PET-OMAD-S (machine-learned potential) predicts that CaCd3F8 (Pm-3m) has a transverse speed of sound in a polycrystal of 2.356 km/s and an elastic Debye temperature of 335.0 K.

r2SCAN predicts that CaPbSe2 (P4/mmm) has a lowest optical phonon at the zone centre (negative if imaginary) of 51.65 cm⁻¹.

vdW-DF-cx gives Li2MgGa (Fm-3m) an elastic constant C44 of 43.58 GPa and a Poisson's ratio (Hill average) of 0.224.

r²SCAN+D3(BJ)-ATM gives NiAs-type MgTe (P63/mmc) (+1% biaxial strain in the (0001) plane) (remark: without LO-TO splitting) a highest zone-center phonon frequency of 311 cm-1.

PBEsol gives ordered Sc0.25In0.75N (P-43m) a formation energy of -0.41 eV/atom.

PBEsol predicts that Na2S2O5 (P2_1/m) has a density of 2.487 g/cm³, a mean distance to the nearest neighbour of 1.696 Å, a lattice constant a of 6.390 Å, a lattice constant b of 5.698 Å, a lattice constant c of 7.124 Å and a β of the conventional cell of 101.9 °.

HSE06 gives Mn3Si (Pm-3n) a density of states within about 0.4 eV of the Fermi level of 0.403 states/eV per atom, a spin polarisation near the Fermi level of -25.12 % and a largest spin moment on one atom of 4.047 μB. Measurements on Mn3Si (DO3, Fm-3m) find an ordered moment of 1.72 μB (for Mn, B site).

optB88-vdW gives TaPd2Cu (I4/mmm) a volume of 14.9 Å³/atom.